Simulation summary

Crystal & Space group & Case & Method & Remark & Result \\
\hline
alpha-quartz SiO$_2$ & P3$_2$21 & carbon-fluorine pair (C$_{O}$–F$_{i}$), charge +1, C1 symmetry, local vibrational mode: the 2nd highest of 2, an asymmetric Si-C-Si stretch, in a phonon gap & DFT-r2SCAN & its lab check passed, but had no case like this & isotope shift of the harmonic wavenumber (¹³C in place of ¹²C at the defect's C) -29.5 cm-1 \\
hexagonal GaN & - & fluorine replacing nitrogen (F$_{N}$), net spin moment: 1 μB for charge +1, 0 μB for charge 0 & r2SCAN + one-dimensional multiphonon theory with HSE06 coupling & one charge is never the lowest (negative U); such values missed their lab check badly, and real capture can be far faster & direct multiphonon capture cross-section at 300 K (hole capture at charge 0) 1.9e-17 cm² \\
substitutional N at the O site in a-InGaZnO with In:Ga:Zn = 4:1:1 & - & site-averaged & HISS & a learned potential made the glass; not checked against measurements, and a related check on crystals missed; the sites that gave a value needn't be typical & reaction energy of filling the O vacancy (negative if favourable) (from ½N2, charge +2 when empty and -1 when filled, Fermi level at the conduction band minimum) 0.53 eV \\
dissociation of adsorbed Al(CH$_3$)$_2$Cl into Al(CH$_3$)$_2$* and Cl* on Al-terminated θ-CuAl$_2$(001) & - & - & r2SCAN+rVV10//rev-vdW-DF2 & the same calculation in rev-vdW-DF2 missed its lab check & activation barrier from the adsorbed reactant 0.51 eV; energy of the transition state relative to the gas-phase reactant -0.94 eV \\
beta-Ga$_2$O$_3$ & - & silicon-vacancy pair (Si$_{Ga}$–V$_{Ga}$), charge -2, on the Ga site with 4 O at 1.84 to 1.87 Å, atom: Si with 6 O at 1.75 to 1.85 Å, part of the defect & DFT-r2SCAN & - & Bader charge of Si (ground state) 3.23 e \\
clean (2×2) adatom-reconstructed Si(111) surface, with rest atoms, after uptake of 1.3 H atoms/nm² & - & surface area of 1.53 nm² per cell & r2SCAN+rVV10 & - & number of broken back bonds in the cell 0.0 \\
the gas-phase dissociative electron attachment e⁻ + Ge2 → Ge⁻ + Ge & - & parent molecule: digermanium & CCSD(T)//ωB97X-D3(BJ) & not checked against measurements; an atom's spin-orbit lowering may be too small & thermochemical threshold energy at 0 K 1.42 eV \\
Cl on O's site in amorphous In-Zn oxide (In:Zn = 1:1) & - & at an O site originally bonded to In at 2.08 Å, In at 2.12 Å, In at 2.15 Å, Fermi level at the conduction band minimum, against ½Cl2 and ½O2 & DD-PBE0 & a learned potential made the glass; not checked against measurements; one site in one model; may include the glass's own relaxation; includes a lasting rearrangement of the glass & formation energy (charge +1) 1.59 eV \\
SiBrI$_3$ adsorbed on the Si-terminated NbSi$_2$(10$\bar{1}$2) surface & - & - & rev-vdW-DF2 & - & shortest bond from adsorbate I to surface Nb 2.94 Å; shortest bond from adsorbate I to surface Si 2.96 Å; Br-Si bond length within the adsorbate 2.24 Å; longest Si-I bond length within the adsorbate 2.66 Å \\
gaseous CoCp(C2H4)2 & - & name: (cyclopentadienyl)bis(ethylene)cobalt & ωB97M-V//ωB97X-D3(BJ) & spin-contaminated & Co 3d share of the extra electron's orbital in the relaxed anion 73 %; C 2p share of the extra electron's orbital in the relaxed anion 24 %; root-mean-square radius of the extra electron's orbital in the relaxed anion 1.5 Å \\
Si$_{0.5}$Ge$_{0.5}$(100)-(2×1) surface, each dimer atom capped by one H & - & etch step (*Ge)GeH3 + H(g) → *Ge• + GeH4(g) (H• breaking the last Ge-Ge back bond; once the site has reacted with 2 H2), surface area of 1.22 nm² per cell & r2SCAN+rVV10 & this method missed its lab check on barriers; no saddle was found; one random arrangement of the alloy; semilocal DFT tends to lower or remove radicals' barriers & activation barrier (from the start of the path) 0.00 eV \\
Al2SiO5 on GaN(0001) & - & O atom (bonded to 3 Al at 1.74 to 1.94 Å; 1.3 Å into the amorphous Al2SiO5 from the interface at the N face (000-1) of GaN) in a stack & HSE06 ΔSCF & atoms' shifts narrowly missed their lab check; one small model of the interface & core-level O 1s binding-energy shift (relative to the mean line inside the amorphous Al2SiO5) -0.09 eV \\
GaAs (F-43m) at 6.25% Cd occupancy of the Ga site (1.4×10²¹ Cd atoms per cm³) & - & periodic dopants in the neutral charge state, lattice vectors of the r2SCAN-relaxed undoped host, spin-orbit effects omitted & DFT-r2SCAN & the same calculation in HSE06 missed its lab check & rise of the absorption edge (undoped host with as many holes in rigid bands) 0.641 eV; optical effective mass (undoped host with as many holes in rigid bands) 0.435 m_e; unscreened plasma energy (undoped host with as many holes in rigid bands) 2.09 eV \\
gaseous CoF2 & - & name: cobalt difluoride & ωB97X-D3(BJ) & - & Co-F distance (center to ligand) 1.741 Å; F-Co-F angle 180 degrees \\
iPrOH adsorbed on TiN(111), with a full layer of NH in the places of the next N & - & molecular adsorption, coverage 1.08 nm⁻² & rev-vdW-DF2 & not checked against measurements; an idealized termination & adsorption energy (negative if bound) -0.44 eV \\
Si-substituted rutile TiO$_2$ (1 Si_Ti per 8-f.u. cell) & - & (001) epilayer, in-plane biaxial strain -2%, space group C2/m, rutile prototype axes a ≤ b, monodomain, strain clamped, T = 0 K & DFT (LDA) & the same calculation in r2SCAN+rVV10 missed its lab check; undoped rutile TiO2 comes out much too soft & mean static permittivity 87.3; static permittivity normal to the film 103; static permittivity along a 79.4; static permittivity along b 79.4; static permittivity along c 103 \\
elementary step CFC(O)O* + * → CC(O)O* + F* on Rh(211) & - & - & r2SCAN+rVV10//rev-vdW-DF2 & not checked against measurements; the slab's lower magnetic state isn't used & reaction energy (each species adsorbed separately) -1.16 eV \\
Os$_2$Al$_3$ & I4/mmm & r2SCAN-optimized geometry & HSE06 + Boltzmann transport with a constant mean free path & not checked against measurements & transverse orbital magnetoresistance Δρ/ρ (averaged over three axes, with field times mean free path at 100 T nm) 0.39 %; transverse orbital magnetoresistance Δρ/ρ (averaged over three axes, with field times mean free path at 1000 T nm) 21 %; longitudinal orbital magnetoresistance Δρ/ρ (averaged over three axes, with field times mean free path at 100 T nm) 0.12 %; longitudinal orbital magnetoresistance Δρ/ρ (averaged over three axes, with field times mean free path at 1000 T nm) 7.2 % \\
zinc-blende GaAs & F-43m & - & DFT-PBEsol & - & distance from Ga to As (the 4 nearest As) 2.46 Å; stretching force constant between Ga and As (the 4 nearest As) 5.9 eV/Å² \\
B1 MgO & - & nitrogen-hydrogen pair (N$_{O}$–H$_{i}$), charge 0, atom: N with 1 H at 1.01 Å and 6 Mg at 2.10 to 2.21 Å, part of the defect & DFT-r2SCAN & - & Bader charge of N (ground state) -1.87 e \\
gaseous AlCl2(NEtMe) & - & name: dichloro(ethylmethylamido)aluminium & ωB97X-D3(BJ) & - & Al-Cl distance (center to ligand) 2.084 Å; Al-N distance 1.750 Å; Cl-Al-Cl angle 119 degrees; smallest Cl-Al-N angle 120 degrees; largest Cl-Al-N angle 121 degrees \\
amorphous HfO2 with 6.7 OH per nm² & - & reaction O-H* + HfCp(NMe2)3 → O-Hf(C5H5)(NMe2)2* + HNMe2 (HfCp(NMe2)3 = (cyclopentadienyl)tris(dimethylamido)hafnium) at a full inhibitor layer of ethanethiol (bound by EtSH + OH* → C2H5S* + H2O; 3.3 per nm²), less one molecule per cell,, 1.19 nm² cell & HSE06-D3(BJ)//r2SCAN+rVV10 & not checked against measurements; a spectator ligand has slipped on or left its metal; one patch of a glass that a learned potential made & reaction energy (from the separated reactants to the adsorbed products) -1.14 eV \\
the reaction RuO2* → RuO* + O* on Ru/Si-terminated CsCl-type RuSi(110) & - & - & optB88-vdW//rev-vdW-DF2 & the same calculation in rev-vdW-DF2 missed its lab check; the surface itself rearranges; the barrier may be too low, as DFT didn't follow the whole path; the barrier may be far too high, as the path may not begin at the reactant's lowest pose & activation barrier from the adsorbed reactant 1.85 eV \\
gaseous PCl2(NEtMe) & - & name: dichloro(ethylmethylamino)phosphine & B2GP-PLYP-D3(BJ)//ωB97X-D3(BJ) & not checked against measurements; the ion is at best metastable & adiabatic ionization energy 8.44 eV \\
amorphous oxide with a metal composition of In:Ga:Zn = 1:3:2 & - & O atom (bonded to 3 Ga; 2.79 Å from the defect) at an O vacancy holding one H (charge +1; as H on metal; the missing O was bonded to 1 In and 2 Ga; nearest metals Ga at 1.8 Å, In at 2.1 Å, Ga at 2.8 Å, Ga at 3.2 Å and Ga at 3.2 Å) & LAK on r2SCAN geometries & such values missed their lab check; a learned potential made the glass & quadrupole coupling C_Q of ¹⁷O 4.76 MHz \\
amorphous Si$_3$N$_4$, surface groups: 4.3 NH$_2$/nm² + 4.3 NH/nm² & - & bis(tert-butylimido)bis(dimethylamido)molybdenum adsorbed on a full inhibitor layer of acetic acid (bound by AcOH + NH2* → C2H3O2* + NH3; 4.3 per nm²), A = 1.16 nm² per cell & transition-state theory on HSE06-D3(BJ)//r2SCAN+rVV10 & not checked against measurements; crowded by its periodic images; one patch of a glass that a learned potential made; the slab has a lower form; with estimated vibrations & Arrhenius activation energy of molecular desorption (250 °C) 0.86 eV; log10 of the rate constant of molecular desorption in s⁻¹ (150 °C) 9.4; log10 of the rate constant of molecular desorption in s⁻¹ (250 °C) 11.4; log10 of the rate constant of molecular desorption in s⁻¹ (350 °C) 12.7 \\
Ge-substituted anatase TiO$_2$ (1 Ge on Ti sites per 16 formula units) & - & stress-free, space group P-4m2, the ideal anatase cell's axes a ≤ b, single domain at 0 K and fixed strain & DFT-PBEsol & the same calculation in r2SCAN+rVV10 missed its lab check & mean static permittivity 44.9; static permittivity along a 53.7; static permittivity along b 53.7; static permittivity along c 27.3 \\
W(110) without adsorbates & - & one impact of a neutral 50 eV Ar atom, normal incidence, aimed 0.1 Å from the topmost W atom, impact parameters 0.10 Å to top-layer W and 1.48 Å to W lying 2.1 Å below the top, slab temperature 0 K, at maximum force on the projectile & r2SCAN molecular dynamics & one trajectory, not a mean & force on the projectile 157.7 eV/Å; distance from the projectile to the nearest W atom 1.33 Å; depth of the projectile (below the host's highest atom, negative above it) -1.28 Å; kinetic energy of the projectile 2.98 eV \\
Ru$_2$Al$_3$ & I4/mmm & fluorine interstitial defect (F$_{i}$), most favorable position, F surrounded by 3 Al and 1 Ru atoms, with respect to F in gaseous F$_2$ & PBEsol on rescaled r2SCAN geometries & not checked against measurements & solution energy (without zero-point energy) -0.19 eV; solution energy (with zero-point energy from r2SCAN) -0.17 eV \\
interstitial-type H defect near the boundary of non-crystalline HfO$_2$ on non-crystalline InGaZn$_4$O$_7$ & - & amorphous InGaZn$_4$O$_7$ layer, 3.4 Å away from interface 1, bonded to 1 oxygen when the charge is +1 and to 2 zinc when it is -1 & DFT-r2SCAN & one site in one model; a charge may be bound only by the small cell; the same calculation in HSE06 missed its lab check & effective correlation energy U (charge 0) -3.54 eV \\
electron-impact ion-pair formation from gas-phase ZrF$_4$(CO) producing ZrF$_4$⁻ and CO⁺ & - & - & PBE0-D3(BJ)//ωB97X-D3(BJ) & not checked against measurements & thermochemical threshold energy at 0 K 13.69 eV \\
*SiH$_4$ + *F → *SiH$_3$ + *HF on Mo(111) & - & - & harmonic transition-state theory on RPBE//rev-vdW-DF2 & the barrier may be far too high, as the path may not begin at the reactant's lowest pose; probably too high; only an estimate, as no saddle converged & log10 of the forward rate constant in s⁻¹ (200 °C, per site at unit coverages) 5.3; log10 of the forward rate constant in s⁻¹ (300 °C, per site at unit coverages) 6.6; log10 of the forward rate constant in s⁻¹ (400 °C, per site at unit coverages) 7.5; log10 of the backward rate constant in s⁻¹ (300 °C, per site at unit coverages) 6.5 \\